First-principles data

1. orthorhombic Ag₂CuPS₄ (Fmm2): WC (remark: doubtful: it includes the strain energy of another functional's geometry) energy relative to the I-4 order 35.11 meV/atom
2. Nb2RuPt3Si4 (P-4m2), at 15 GPa: PET-OMat-S (machine-learned potential) volume 14.6 Å³ per atom